AgHg2BSe4 (I-4), (1 0 0) slab, 14.4 Å film
functional: r2SCAN meta-GGA
electron affinity χ: 5.17 eV

Rb2OsF6 (Fm-3m), (110) surface, 12.2 Å film
functional: HSE12
remark: doubtful: this k-mesh is coarse for a metal
electron affinity χ: 3.84 eV

Pb2SBr2 (Cmcm), two-dimensional crystal, 2 layers
functional: rev-vdW-DF2
electron affinity χ: 3.60 eV

LiGeBiTe3 (P3m1), (11-20) surface, 6.4 Å film
functional: LAK
electron affinity χ: 4.09 eV

Cd6Se5Te (P31m), (10-10) surface, 19.6 Å film
functional: HSE06 hybrid DFT
electron affinity χ: 4.25 eV

TeSe2 (C2/m), two-dimensional crystal, 2 layers
functional: r2SCAN+rVV10
electron affinity χ: 4.05 eV

MgCdZnTe3 (magnesium cadmium zinc telluride) (Imm2), (0 1 0) slab, 11.2 Å film
functional: DFT-LDA
electron affinity χ: 3.82 eV

NaO2Br (P21/c), (0 1 0) slab, 5.7 Å film
functional: HSE06 hybrid DFT
electron affinity χ: 1.65 eV

LiSb3O4Cl2 (Amm2), (1 1 0) slab, 5.6 Å film
functional: HSE06 hybrid DFT
remark: doubtful: the cell's symmetry or starting geometry may have kept it from a lower structure
electron affinity χ: 2.68 eV

RbKMgH4 (rubidium potassium magnesium hydride) (I4mm), (1 0 0) slab, 6.1 Å film
functional: DFT-LDA
electron affinity χ: 1.01 eV

Sr2NF (Fd-3m), (001) surface, 5.3 Å film
functional: r2SCAN meta-GGA
electron affinity χ: 1.47 eV

CuC3NH4I, two-dimensional crystal
functional: r2SCAN+rVV10
electron affinity χ: 3.50 eV

chalcopyrite InGaSb2, (1 1 0) slab, 8.9 Å film
functional: HSE03
electron affinity χ: 3.74 eV

Ge2SeTe, two-dimensional crystal
functional: HSE12
remark: doubtful
electron affinity χ: 3.34 eV

Zr3S2Se4, two-dimensional crystal
functional: rev-vdW-DF2
electron affinity χ: 5.38 eV

SrS2O6 (R3), two-dimensional crystal, 3 layers
functional: r2SCAN meta-GGA
electron affinity χ: 2.02 eV

CdHg2Zn2Te5 (cadmium mercury zinc telluride) (R3m), (0 1 0) slab, 8.9 Å film
functional: mBEEF
electron affinity χ: 4.16 eV

Sr2HfS4 (strontium hafnium sulfide) (Pbam), (1 0 0) slab, 7.3 Å film
functional: HSE06 hybrid DFT
electron affinity χ: 3.16 eV

DyAgTe2 (dysprosium silver telluride) (P-421m), (1 0 0) slab, 3.5 Å film
functional: DFT-LDA
electron affinity χ: 4.60 eV

Na2PdCl6 (sodium palladium chloride) (R-3), two-dimensional crystal, 3 layers
functional: r2SCAN+D3(BJ)
electron affinity χ: 6.22 eV

K2NaSbO4 (I-4), (1 0 0) slab, 12.2 Å film
functional: r2SCAN meta-GGA
electron affinity χ: 3.17 eV

Ca-Pb compound Ca5Pb3 (P63/mcm), (10-11) slab, 10.4 Å film
functional: HSE12s
electron affinity χ: 2.80 eV

Na2Li2SrP2 (sodium lithium strontium phosphide) (R-3m), (11-20) slab, 8.8 Å film
functional: HSE12s
electron affinity χ: 2.31 eV

TiVO4 (titanium vanadium oxide) (P21/m), (0 1 0) slab, 5.5 Å film
functional: HSE06 hybrid DFT
remark: doubtful
electron affinity χ: 4.35 eV